Calculated properties

Compound; Space group; System; Method; Result; experimental value
rutile SnO2; -; -; DFT-PBEsol; "computed max. energy gap near EF 0.919 eV; computed gap between the highest occupied and lowest unoccupied levels 0.919 eV"; band gap 3.5 eV (approximate)
HgZn4Se3Te2; R3m; (11-20) surface, 8.3 Å film; DFT-r2SCAN; computed lowest direct band-gap energy E_dir 1.754 eV; -